According to r²SCAN, ZrGe₅N₈ in R3̄m has a volume of 10.7 Å³ per atom. According to r²SCAN, Ru₄GeP in P4mm has a volume of 14.1 Å³ per atom.